{"compound": "Nb₂W₃Mo₄", "space_group": "P3̄m1", "method": "MACE-MPA-0 (machine-learned potential)", "elastic tensor component C44 [GPa]": 157.0, "Voigt-Reuss-Hill Poisson ratio ν_VRH": 0.328, "longitudinal sound velocity v_l (polycrystalline) [km s⁻¹]": 6.235, "isotropic aggregate V_S [km s⁻¹]": 3.155, "θ_D from elastic constants [K]": 415.0}
{"compound": "SrCd₆Zn₄", "space_group": "P6̄m2", "method": "MACE-MPA-0 (machine-learned potential)", "elastic tensor component C44 [GPa]": 15.99, "Voigt-Reuss-Hill Poisson ratio ν_VRH": 0.349, "longitudinal sound velocity v_l (polycrystalline) [km s⁻¹]": 2.941, "isotropic aggregate V_S [km s⁻¹]": 1.415, "θ_D from elastic constants [K]": 169.2}
{"compound": "Ta2Mo2AgCu3", "space_group": "P4mm", "method": "PET-OMat-S (machine-learned potential)", "elastic tensor component C44 [GPa]": 52.56, "Voigt-Reuss-Hill Poisson ratio ν_VRH": 0.354}
{"compound": "MoInO₂", "space_group": "R3̄m", "method": "PET-MAD-S 1.6 (machine-learned potential)", "elastic tensor component C44 [GPa]": 50.57, "Voigt-Reuss-Hill Poisson ratio ν_VRH": 0.315, "longitudinal sound velocity v_l (polycrystalline) [km s⁻¹]": 5.420, "isotropic aggregate V_S [km s⁻¹]": 2.815, "θ_D from elastic constants [K]": 399.1}